Mo4O5 [I41/amd] / DFT (r2SCAN) / net magnetic moment μ: 0.0 μB/atom
Zr2Fe [I4/mcm] / DFT (r2SCAN) / elastic shear modulus: 19 GPa / E-modulus: 54 GPa
Si3As5 [C2/m], spin polarisation off / r2SCAN+rVV10 / formation enthalpy: -0.1 eV per atom
CrTa17N9 [P1] / DFT (r2SCAN) / net magnetic moment μ: 0.0 μB/atom
Ta4MnC3 [P63/mmc] / DFT (r2SCAN) / net magnetic moment μ: 0.0 μB/atom
AlVMoO4 [Imma] / r2SCAN+U / energy relative to the most stable decomposition products: 51 meV/atom
SnGe5Si [Cc] / DFT (r2SCAN) / density ρ: 5.06 g/cm3 / energy relative to the most stable decomposition products: 31 meV/atom / cohesive energy of the solid: 3.87 eV per atom
NaMoRe2O6 [P-1] / DFT (r2SCAN) / cell volume per atom: 11 Å3/atom
Cu2SnO5 [P1] / r2SCAN+rVV10 / formation enthalpy: -1.0 eV per atom
WSi [P2_13] / DFT (r2SCAN) / density ρ: 12.26 g/cm3 / cohesive energy of the solid: 6.48 eV per atom / D(EF): 0.523 per eV per atom
Ti5Mn2In3 [P4/mmm] / DFT (r2SCAN) / cell volume per atom: 17 Å3/atom
Fe4Be3Si(310) slab [I4/mcm] / DFT-PBEsol / work function φ: 4.5 eV
Sr2NbVO6 [I4_1/amd] / DFT (r2SCAN) / bulk modulus B: 172 GPa
BaC3P3O9NH10(110) slab [P-1] / DFT (r2SCAN) / surface energy per unit area: 0.3 J m-2
Ni3CoO4 [R-3m] / hybrid DFT (HSE06) / calculated Eg: 4.1 eV
B4N4Se3 [P2] / derived from diffusion Monte Carlo on cohesion (with LDA's fixed nodes) and from the RPA on formation and cohesion (on r2SCAN's orbitals) / RPA underestimation of the cohesive energy: 0.30 eV per atom
vanadium monoxide(013) slab [Pbcm] / DFT (r2SCAN) / surface energy per unit area: 2.0 J m-2
AlSnTaO6 [P-421m] / r2SCAN+rVV10 / net magnetic moment μ: 0.0 μB/atom
Ca2SnS4 [C2/m] / r2SCAN+rVV10 / formation enthalpy: -1.4 eV per atom
BaNi9 [P-3] / DFT (r2SCAN) / density ρ: 7.35 g/cm3 / energy relative to the most stable decomposition products: 40 meV/atom / cohesive energy of the solid: 4.36 eV per atom / D(EF): 1.07 per eV per atom
ZnAl3O5 [P6_3mc] / DFT (r2SCAN) / formation enthalpy: -2.7 eV per atom
Hg2Te [Cmcm] / r2SCAN+rVV10 / formation enthalpy: 0.0 eV per atom
V4Fe8Ga3Si [Pm-3m] / DFT (r2SCAN) / density ρ: 7.77 g/cm3 / energy relative to the most stable decomposition products: 26 meV/atom / cohesive energy of the solid: 4.54 eV per atom / D(EF): 0.40 per eV per atom
Ti3O4 [Pmmm] / r2SCAN+U / formation enthalpy: -2.9 eV per atom
VWC2 [P63/mmc] / DFT (r2SCAN) / net magnetic moment μ: 0.0 μB/atom
HfI2Br [C2/m] / DFT (r2SCAN) / bulk modulus B: 13 GPa
boron subphosphide [Pmna] / DFT (r2SCAN) / cell volume per atom: 9 Å3/atom
NaGaCr2O4 [P21/m] / r2SCAN+U / formation enthalpy: -1.9 eV per atom
Sc2Cr3O6(O2)3(001) slab [P1] / DFT (r2SCAN) / surface energy per unit area: 0.0 J m-2
BiCd2Cl7 [P2_1] / rev-vdW-DF2 / formation enthalpy: -1.1 eV per atom
Ba2CuNiMn2N3 [Immm] / DFT (r2SCAN) (remark: the magnetic order is undecided) / net magnetic moment μ: 0.0 μB/atom
NaTaWN4 [Pnma] / r2SCAN+rVV10 / net magnetic moment μ: 0.0 μB/atom